4H-silicon carbide, defect pair of a chlorine-for-carbon substitution and a carbon-on-silicon antisite defect, 4H polytype, charge 0, spin 1/2, on the hexagonal site of C and the quasi-cubic site of Si, about Cs symmetry, nucleus: C with 4 Si at 1.83 to 1.89 Å, 1.83 Å from the atom with the most spin by DD-PBE0 on HSE06 geometries -> isotropic ¹³C hyperfine coupling a 26.6 MHz, axial ¹³C hyperfine coupling b (A∥ = a + 2b) 1.92 MHz, net spin on the atom (in its Voronoi cell) 0.030 electrons
gaseous Al(SiMe3)Cl2, name: dichloro(trimethylsilyl)aluminium by binary-encounter-Bethe (BEB) theory on Hartree-Fock orbitals with an ωB97M-V threshold (remark: this method missed its lab check) -> peak total electron-impact ionization cross section 20.6 Å²
gas-phase dissociative ionization e⁻ + Ir(iPr-amd)(C2H4) → Ir(C2H4) + iPr-amd⁺ (rearranged) + 2 e⁻, iPr-amd: N,N'-diisopropylacetamidinato by r2SCAN-D4//ωB97X-D3(BJ) (remark: not checked against measurements) -> thermochemical threshold energy at 0 K 9.39 eV
F/Si(100) at a coverage of 5.1 nm⁻² (substrate initially bare with p(2×2) buckled dimers), recoil ejection of SiF from the surface, kick along the outward normal to the group SiF as a whole, which has 3 Si-Si bonds to the surface and whose Si lies 1.51 Å below the highest atom, 1.18 nm² cell at 0 K, one trajectory after a recoil of 8.243 eV by r2SCAN molecular dynamics -> gain in potential energy (at 9.11 fs) 0.98 eV, gain in potential energy (at 19.12 fs) 2.89 eV, gain in potential energy (at 31.21 fs) 4.45 eV, gain in potential energy (at 46.28 fs) 5.14 eV, gain in potential energy (at 62.44 fs) 5.47 eV, gain in potential energy (at 83.3 fs) 5.95 eV
gas-phase oxygen atom transfer reaction CoCl2 + N2O → CoOCl2 + N2 by ωB97X-D3(BJ) -> activation entropy at 298 K and 1 bar (from separated reactants, quartet path) -106.7 J/(mol K), zero-point contribution to the activation enthalpy (from separated reactants, quartet path) -7.9 kJ/mol
α-quartz SiO2(10-10) with 7.6 × 10¹⁴ vicinal silanols cm⁻², etch step (*O)2SiF2 + H2O(g) → (*O)SiF2(OH) + *OH (H2O breaking the Si-O back bond; once the site has reacted with 1 HF), 1.31 nm² cell by r2SCAN+rVV10 (remark: charges from the smooth valence density) -> total Bader charge of the atoms that came from the gas (at the transition state) -0.06 e, total Bader charge of the atoms that came from the gas (with the products adsorbed) -0.09 e
reaction Ru(CH2CHCH2)2(cod)* + H* → Ru(CH2CHCH2)(cod)* + CH3CHCH2* on Ru(0001) precovered with 10.1 H per nm², 1.59 nm² cell, cod: 1,5-cyclooctadiene by rev-vdW-DF2 (remark: this method missed its lab check on clean surfaces' barriers; the search may have missed a lower arrangement of the layer; only an estimate, as no saddle converged; the clean surface's cell may differ in width) -> energy of the transition state less that on the clean surface, both relative to the gas 0.35 eV
bare wurtzite ZnO(10-10), reaction SiH2Cl2 → SiH2Cl* + Cl* (dissociative adsorption), 1.34 nm² cell by HSE06-D3(BJ)//r2SCAN+rVV10 -> calculated gap of the thin slab with its surface states (before the step) 2.51 eV, highest occupied level of the slab (before the step, relative to vacuum) -6.73 eV, lowest unoccupied level of the slab (before the step, relative to vacuum) -4.22 eV
Mg at the coincidence interface of Cu(111) with two sheets of 2H-MoS2, one solute atom per 1.04 nm², matched at 19:12 surface cells, rotated by 6.6°, MoS2 strained by -0.2% and -0.2% by rev-vdW-DF2 (remark: not checked against measurements; an idealized interface, with no sites tried inside the MoS2) -> segregation energy from a substitutional site in bulk Cu (negative if bound) (most stable site) -0.26 eV
wurtzite AlN co-doped with Zn (16.7% of cation sites) and Ge (16.7% of cation sites), stress-free, one quasi-random Al32Zn8Ge8N48 cell, lowest unconstrained path found for polarization reversal in 48 formula units by HSE06 on r2SCAN+rVV10 geometries (remark: not checked against measurements) -> switching barrier 81.6 meV per formula unit
hydroxylated (-111) surface of monoclinic ZrO2 with 4.5 bridging OH groups per nm², surface Zr atom (bonded to 8 O; 1.9 Å below the adsorbate-free surface's top heavy atom) beside intact adsorbed SiMe3(OEt), coverage 0.75 per nm² by PBEsol ΔSCF on r2SCAN+rVV10 geometries (remark: its lab check passed, but had no case like this; its calibration, in a metal, may not carry over; a bond of the surface opens; less sure for a transition metal in a compound) -> core-level Zr 3d5/2 binding energy (from the vacuum level of the adsorbate-free surface, calibrated to one measured line) 185.92 eV
reaction Ni(iPr-dad)2* → Ni(CH3CH(CH3)NCHCHNC(CH3)CH3)(iPr-dad)* + H* on Al/Ni-terminated NiAl(110) precovered with 21.9 Ni per nm², 1.64 nm² cell, iPr-dad: 1,4-diisopropyl-1,4-diazabutadiene by rev-vdW-DF2 -> C-H distance in the transition state (breaking bond) 1.70 Å, magnitude of the transition state's imaginary frequency (rigid slab) 814 cm-1, net Bader charge on the adsorbate in the transition state -0.55 e, zero-point correction to the forward barrier -0.20 eV
interstitial In in amorphous Y2O3, charge +1, Fermi level at mid-gap, mean over cells' lowest sites by HSE06 on r2SCAN geometries (remark: not checked against measurements; a learned potential made the glass; the glass settled further in some cells) -> solution energy (against a free In atom) -1.91 eV
HCHO* → HCO* + H* step on the (101) face of Al/Cu-terminated θ-CuAl2 by harmonic transition-state theory on RPBE//rev-vdW-DF2 (remark: the surface itself rearranges) -> log10 of the backward rate constant in s⁻¹ (300 °C, per site at unit coverages) 10.9
monoclinic HfO2(010) between W(110) electrodes with 5.6 more O per nm², W atom (bonded to 1 O at 2.04 Å and 10 W at 2.71 to 3.18 Å; bonded to the added O; 4.4 Å into the electrode from the electrode's other outer plane) at interstitial O (3.5 Å into the electrode from the electrode's outer plane) in a stack by LAK ΔSCF on r2SCAN geometries (remark: atoms' shifts narrowly missed their lab check; one small model of the interface) -> core-level W 4f binding-energy shift (relative to the same atom without the defect) 0.20 eV
the reaction BH2OC(CH3)(CHC(CH3)(O))* → BHOC(CH3)(CHC(CH3)(O))* + H* on Ir(211) by RPBE//rev-vdW-DF2 (remark: the path may not begin at the reactant's pose; no saddle, as the path falls straight to the products) -> energy of the proposed path's top relative to the gas-phase reactant -0.95 eV